Calculated properties

With GGA-PBE, we obtain for HfTiSi2 in Pmc21 a volume of 16.1 Å^3/atom. With HSE06@PBE, we obtain for AlSb (110) (4.4 Å film) a calculated band gap Eg of 2.01 eV. When bulk AlSb (sphalerite, F-43m) is measured, the band gap is 1.6 eV (298 K). Calculations on Al2PAs in Cm with r²SCAN yield an average distance from Al to its 4 nearest neighbors of 2.414 Å. Calculations on a (001)-oriented slab of LiAg2 (about 14 Å thick ({0001} on the underlying hexagonal axes), with Cd for the outermost Ag) with PBE+D3(BJ) yield an average DOS within approximately ±0.2 eV of the Fermi level of 0.380 states/eV per atom. With MEAM (force field), we obtain for Ag (111) (21.5 Å film) an E_surf of 0.83 J m-2. In the lab, Ag (Fm-3m) shows a mean surface energy of 1.14 J/m² (crystal-vapour). Calculations on Bi at the Si position (BiSi) (site 2 of 2) in Pd2Si in P31m (1 in 9) with LDA (remark: doubtful: it includes the strain energy of another functional's geometry) yield a substitution energy E_sub of 3.18 eV. With GGA-PBE, we obtain for BaLa2ZrO6 in P21/c an average electron effective mass of 0.66 m_e. Calculations on Sb substituting for Ge in Ni4GeSi3 in R3 (1 in 4) with r²SCAN yield an average DOS within approximately ±0.4 eV of the Fermi level of 0.383 states/eV per atom.